a 2-atom Mg cluster on bare tetragonal W2N(001), of the β-Mo2N type (unreacted with the surface) was studied in PBEsol (remark: the same calculation in r2SCAN+rVV10 missed its lab check; the heaped form may be barely stable, or a saddle; the surface is metastable, as it has a lower form), where its energy of the heaped or upright form less the flat-lying form equals 2.05 eV. A Hf atom (bonded to 10 C and 2 Cl, and to O of the surface) of intact adsorbed HfCp2Cl2 on hydroxyl-covered monoclinic HfO₂(1̄11) with OH densities of 2.3 nm⁻² (terminal) and 2.3 nm⁻² (bridging) (coverage 0.76 per nm²) was studied in r2SCAN ΔSCF on r2SCAN+rVV10 geometries (remark: its lab check passed, but had no case like this; less sure for a transition metal in a compound), where its core-level Hf 4f7/2 binding-energy shift (relative to the substrate's own line) equals 0.32 eV, its initial-state part of the Hf 4f7/2 shift (relative to the substrate's own line) equals 0.56 eV and its final-state (screening) part of the Hf 4f7/2 shift (relative to the substrate's own line) equals -0.24 eV. Within r2SCAN ΔSCF on r2SCAN+rVV10 geometries, a Br atom (in Br2Si; bonded to Si, and to Ir of the surface) of reacted SiBr4 (split into Br2Si (on Ir and O) and 2 × Br (on Ir)) on Ir(111), with a quarter layer of O in fcc hollows (2×2) (coverage 0.98 per nm²) (remark: its lab check passed, but had no case like this; other products may be lower) is found to have a core-level Br 3d5/2 binding energy (from the Fermi level, calibrated to one measured line) of 68.89 eV. An Ag dopant on a Si site in 4H-SiC (4H polytype, hexagonal (h) Si site, charge -1, 2 unpaired electrons, no free-carrier scattering, 1e20 defects/cm³, averaged over directions) was studied in PBEsol (partly with r2SCAN force constants) + T-matrix and Boltzmann transport (remark: the same calculation in r2SCAN missed its lab check on dopants that give free carriers; the defect's scattering is probably a little low; leaves out scattering by the defect's spin or reorientation; may not be converged in the phonon mesh; rough, as its electronic state depends on the k-points; the force constants are rough; sensitive to a small gap between the defect's levels), where its lattice thermal conductivity at 300 K (with only the defect's force-constant change) equals 150 W/(m K). Within r2SCAN-D4/SMD//B3LYP-D4, aqueous acid attack by H₃O⁺ on cluster-modeled SiO₂ (Si(OSiH₃)F₂-OSiH₃) with hydrolytic Si-O bond rupture (2 further explicit waters, etchant at 1 mol/L, associative path) (remark: this method missed its lab check; a lower path may exist; probably too high, as the hydronium must stay beside the bond) is found to have a Gibbs energy barrier at 25 °C (largest rise from the reactants or any minimum reached first) of 83.6 kJ/mol and a log10 of the Eyring rate per bond in s⁻¹ (25 °C, 1 mol/L of etchant) of -1.8. Within G0W0@ωB97X-D3(BJ)//ωB97X-D3(BJ), gaseous iPr (name: isopropyl radical) (remark: not checked against measurements) is found to have a binding energy of occupied level 7 (counted from the highest, with levels of like energy grouped) of 14.6 eV, a binding energy of occupied level 8 (counted from the highest, with levels of like energy grouped) of 15.2 eV, a binding energy of occupied level 9 (counted from the highest, with levels of like energy grouped) of 15.8 eV, a binding energy of occupied level 10 (counted from the highest, with levels of like energy grouped) of 18.7 eV, a binding energy of occupied level 11 (counted from the highest, with levels of like energy grouped) of 19.3 eV and a binding energy of occupied level 12 (counted from the highest, with levels of like energy grouped) of 22.7 eV. Within r2SCAN+rVV10, the etch step ClF3(g) → ClF (near the surface, with no covalent bond to it) + F (held as an anion, near the surface but with no covalent bond to it) + F (on the site's own Si), with the surface's Si-Si parted (the first reaction of ClF3 near the Si-Si dimer bond of (*Si)2(*SiCl)SiCl) on Si(100)(2×1) with two Cl atoms per dimer (one on each Si) (1.18 nm² cell) (remark: so low a frequency is only rough) is found to have a lower bound on the transition state's imaginary frequency of 145 cm-1. Within r2SCAN, an O atom (bonded to 3 In; 3.42 Å from the defect) at interstitial H (charge +1; as a hydroxyl; nearest metals Zn at 2.3 Å, Zn at 2.4 Å, In at 2.6 Å, In at 2.8 Å and In at 2.9 Å) in amorphous indium zinc oxide with an atomic In:Zn ratio of 1:3 (remark: such values missed their lab check; a learned potential made the glass) is found to have a quadrupole coupling C_Q of ¹⁷O of 4.80 MHz and a field-gradient asymmetry η of 0.21. An unsupported 1.12-nm-thick nanosheet with (101̄0) faces, made of MoP (molybdenum phosphide) (No. 187) (8 atomic layers, unlike faces with the top one P-terminated, with 9.7 O atoms/nm² adsorbed in an ordered layer on the top face, 300 K, current along [0001]) was studied in PBEsol + non-self-consistent spin-orbit coupling on rescaled r2SCAN geometries (remark: not checked against measurements), where its ballistic conductance per width equals 7.10 G₀/nm, its ballistic conductance per cross-sectional area equals 0.494 ×10¹⁵ S/m², its ratio to the bulk's ballistic conductance per area equals 0.653, its ratio to the bulk's conductivity (at the same constant relaxation time) equals 0.350 and its ratio to the clean film's ballistic conductance (along the same crystal direction) equals 0.829. an extra Rh atom in amorphous Ge2As3Se5 (charge -1, Fermi level at mid-gap, mean over cells' lowest sites) was studied in HSE06 on r2SCAN geometries (remark: not checked against measurements; a learned potential made the glass; the guest binds to a flaw of the glass in some cells; the glass settled further in some cells), where its solution energy (against a free Rh atom) equals -4.83 eV. Within rev-vdW-DF2, the band of the antisymmetric W-F stretch of F bonded to W (the higher in wavenumber of 2 such; 2 modes per cell) at the reacting site after the step O-WF5* + H2O → O-WF4(OH)* + HF (earlier: WF6 binds at O-H and loses F as HF) on amorphous InGaZnO₄ slab bearing 6.9 OH per square nanometer of surface (1.2 nm² cell) (remark: not checked against measurements; one small patch, and a learned potential made the glass; the product may have lower forms; less sure, as it couples to atoms that were held) is found to have an infrared intensity (per cell, field normal to the surface) of 16 km/mol. the aqueous cleavage of the Si-Si bond of Si(SiH3)(OH)2-SiH3 (a cluster model of silicon) by F⁻ (6 further explicit waters, etchant at 1 mol/L, associative path) was studied in PBE0-D3(BJ)/SMD//B3LYP-D4 (remark: this method missed its lab check), where its Gibbs energy of the reactant complex relative to the separated reactants (25 °C) equals -2.0 kJ/mol, its Gibbs energy of the first transition state relative to the separated reactants (Si-F forms, 25 °C) equals 38.8 kJ/mol, its Gibbs energy of the first intermediate relative to the separated reactants (adduct, 25 °C) equals 21.2 kJ/mol, its Gibbs energy of the second transition state relative to the separated reactants (Si-Si breaks, 25 °C) equals 39.2 kJ/mol, its Gibbs energy of the second intermediate relative to the separated reactants (with the bond broken and a new group on the center, 25 °C) equals 20.4 kJ/mol and its Gibbs energy of the third transition state relative to the separated reactants (H transfer, 25 °C) equals 16.5 kJ/mol. O-site N near the a-HfO₂/a-InGa₃Zn₂O₈ interface (5.5 Å into the amorphous HfO2 from interface 1, at a site bonded to 4 Hf) was studied in HSE06 (remark: one site in one model), where its net spin moment (charge state +1) equals 0.00 μB, its length of the N atom's shortest bond, to O (charge state +1) equals 1.491 Å and its intrinsic atomic orbital (IAO) charge of the N atom (charge state +1) equals -0.56 e. An O atom (bonded to 4 Al at 1.82 to 2.04 Å; 4.3 Å from the defect's centre; 5.4 Å into the amorphous Al2O3 from the interface) at an O vacancy (charge +2; 3.7 Å into the amorphous Al2O3 from the interface) in a stack of amorphous Al2O3 on amorphous SiO2 was studied in PBEsol ΔSCF on HSE06 geometries (remark: atoms' shifts narrowly missed their lab check; one small model of the interface; includes a wider rearrangement of the stack), where its core-level O 1s binding-energy shift (relative to the mean line inside the amorphous Al2O3 without the defect) equals 1.18 eV, its initial-state part of the O 1s shift (relative to the mean line inside the amorphous Al2O3 without the defect) equals 1.27 eV and its final-state (screening) part of the O 1s shift (relative to the mean line inside the amorphous Al2O3 without the defect) equals -0.09 eV. Within HSE06 on r2SCAN geometries, an O atom (bonded to 3 In; to 3 In and 1 Ga without the defect; 3.95 Å from the defect) at an O vacancy (charge +2; the missing O was bonded to 3 In and 1 Ga; nearest metals In at 2.1 Å, In at 2.2 Å, In at 2.6 Å, Ga at 2.6 Å and In at 3.6 Å) in amorphous indium gallium oxide with an atomic In:Ga ratio of 3:1 (remark: such values missed their lab check; a learned potential made the glass) is found to have a quadrupole coupling C_Q of ¹⁷O of 4.11 MHz. Iron impurity atoms dissolved in ZrC (zirconium carbide) (No. 225) (rich limits set by the pure elements or spontaneous vacancies, ignoring other compounds) was studied in PBEsol on r2SCAN geometries (remark: not checked against measurements), where its equilibrium activation energy of diffusion as an interstitial, from its most stable site (Zr-rich) equals 2.09 eV and its equilibrium activation energy of diffusion as an interstitial, from its most stable site (C-rich) equals 3.06 eV. gaseous WH2Cl3 (name: trichlorodihydridotungsten) was studied in binary-encounter-Bethe (BEB) theory on G0W0 levels//ωB97X-D3(BJ) (remark: not checked against measurements; a structure keeps a stray imaginary mode), where its total electron-impact ionization cross section at 70 eV equals 16.3 Å², its total electron-impact ionization cross section at 100 eV equals 15.6 Å², its total electron-impact ionization cross section at 200 eV equals 12.0 Å², its total electron-impact ionization cross section at 500 eV equals 6.90 Å² and its total electron-impact ionization cross section at 1000 eV equals 4.14 Å². Ni in an interstitial position in quartz-type GeO₂ (with the pure elements as reservoirs) was studied in r2SCAN with HSE06 band edges (remark: a lower state may be missing; an unsure finite-size correction; not checked against measurements), where its formation energy with Fermi level in mid gap equals 0.44 eV and its most stable charge with Fermi level in mid gap equals 2 e. Within RPBE, Ta_Ti at the (131) twin boundary in C54 TiSi₂ (one solute atom per 0.73 nm², with a the shortest axis and c the longest) (remark: not checked against measurements) is found to have a segregation energy from a substitutional site in bulk TiSi2 (negative if bound) (most stable site) of 0.06 eV. Within r2SCAN on HSE06 geometries, Mg on In's site next to Si on In's site in bixbyite In2O3 (Ia-3) (charge +1, spin 1/2, on the In site with 6 O at a mean 2.18 Å and the In site with 6 O at a mean 2.19 Å, about C1 symmetry, nucleus: O with 1 Mg at 2.13 Å and 2 In at 2.13 to 2.24 Å, with the most spin) (remark: a lower, rearranged state exists) is found to have a quadrupole coupling eQVzz/h of ¹⁷O of -12.2 MHz and a net spin on the atom (in its Voronoi cell) of 0.790 electrons. the protonolysis reaction AlF₃ + CH₃C(O)OH → Al(CH₃C(O)O)F₂ + HF in the gas phase was studied in ωB97X-D3(BJ), where its activation entropy at 298 K and 1 bar (from separated reactants, singlet path) equals -161.7 J/(mol K) and its zero-point contribution to the activation enthalpy (from separated reactants, singlet path) equals -0.1 kJ/mol. Within r2SCAN, Si-site Cu at the symmetric tilt grain boundary with (114) boundary plane and [11̄0] tilt axis in C11b MoSi₂ (substituting on the most open Si site, one solute atom per 0.81 nm²) (remark: not checked against measurements) is found to have a segregation energy from a substitutional site in bulk MoSi2 (negative if bound) of -0.49 eV. Within r2SCAN+rVV10, the reaction O-H* + GaMe3 → O-GaMe2* + CH4 (first ligand exchange) on hydroxylated wurtzite ZnO(10-10), with 3.0 terminal OH, 3.0 bridging OH and 3.0 H2O per nm² (1.34 nm² cell) (remark: not checked against measurements) is found to have an adsorption energy before reaction (negative if bound) of -1.05 eV, a reaction energy (from the separated reactants to the separated products) of -2.14 eV, a reaction energy (from the separated reactants to the adsorbed products, before desorption) of -2.38 eV and a desorption energy of the gaseous product of 0.24 eV. Within optB86b-vdW on r2SCAN geometries, a Sb dopant on an Al site in Ti₂AlN (titanium aluminum nitride) (No. 194) (remark: not checked against measurements) is found to have a solution energy (against bulk Sb and bulk Al) of 0.02 eV. Sn migration by the interstitial mechanism in TaSi2 (P6222) was studied in r2SCAN, where its Bader charge of Sn (at the transition state) equals -0.33 e, its magnetic moment of Sn (at the transition state) equals 0 μB, its relaxation volume (at the transition state) equals 29.9 Å³, its shortest Sn-Si distance (at the transition state) equals 2.42 Å and its shortest Sn-Ta distance (at the transition state) equals 2.62 Å. An O atom (bonded to 3 Ga; 3.31 Å from the defect) at an O vacancy with one H 2.3 Å away (charge -1; as H on metal; the missing O was bonded to 1 In, 2 Ga and 1 Zn; the metals nearest to the vacant site are Ga at 1.6 Å, In at 1.7 Å, Ga at 2.5 Å, Zn at 2.6 Å and In at 3.7 Å) in amorphous oxide with a metal composition of In:Ga:Zn = 1:2:1 was studied in r2SCAN (remark: such values missed their lab check; a learned potential made the glass; metals trap two of the electrons, and in HSE06 such forms are almost never as stable as charge +1), where its quadrupole coupling C_Q of ¹⁷O equals 5.31 MHz and its field-gradient asymmetry η equals 0.85. A F dopant on an O site next to a Ti dopant on a Zr site in monoclinic ZrO₂ (No. 14) (in its lowest form at each charge) was studied in DD-r2SCAN (remark: the supercell may bias an open shell's anisotropy; not checked against measurements), where its lowest principal value of the elastic dipole (positive if it expands the crystal) (charge -1, Fermi level at the valence band top) equals -1.6 eV, its middle principal value of the elastic dipole (positive if it expands the crystal) (charge -1, Fermi level at the valence band top) equals -0.4 eV and its highest principal value of the elastic dipole (positive if it expands the crystal) (charge -1, Fermi level at the valence band top) equals 5.0 eV. 2H-MoTe2 (P63/mmc) with F on 6.25% of the Te sites (1.6×10²¹ cm⁻³) (bulk layered crystal, periodic array of neutral dopants, at the undoped r2SCAN+rVV10 lattice, site symmetry 3m, no spin-orbit coupling) was studied in HSE06 on r2SCAN+rVV10 geometries (remark: not checked against measurements; another form is close in energy, and other methods may prefer it), where its energy of the conduction valley at K relative to the band edge (undoped host) equals 0.175 eV and its depth of the valence valley at K below the valence band edge (undoped host) equals 0.054 eV. Within HSE06, near-interface W_Ga plus F in an a-HfO₂/a-InGaZnO₄ stack (2.8 Å into the amorphous InGaZnO4 from interface 1) (remark: one site in one model; not checked against measurements) is found to have a binding energy (positive if bound) relative to a free F atom (charge +1 before and after) of 3.71 eV. Within r2SCAN+rVV10, antipolar Pbca-Hf₀.₂₅Zr₀.₇₅O₂ with 12.5% of the host cations replaced by gadolinium and 3.12% of the oxygen sites left vacant to compensate (stress-free, one quasi-random Zr21Hf7Gd4O62 cell) is found to have an effective coordination number of O of 3.4 and a mean bond length of O of 2.150 Å. The removal of one surface atom as GeO(g) on Ge(110):H (1 ML H on the top Ge atoms) after adsorption of 8.8 O per nm² (1.36 nm² cell) was studied in RPBE//r2SCAN+rVV10 (remark: not checked against measurements; an upper bound), where its removal energy (at the easiest site found, with any ligands taken from the surface) equals 2.63 eV. Within B3LYP-D4/C-PCM, the first transition state in aqueous cleavage of the Si-C bond of Si(OH)₃-CH₃ (cluster model of a low-k organosilicate) by OH⁻ (2 further explicit waters, etchant at 1 mol/L, associative path; at this point: Si-O forms) is found to have a Si-C distance (bond to the leaving group) of 1.865 Å, a magnitude of the imaginary frequency of 186 cm-1, a Si-O distance (forming bond) of 2.323 Å and an angle between the forming bond and the bond to the leaving group of 84 degrees.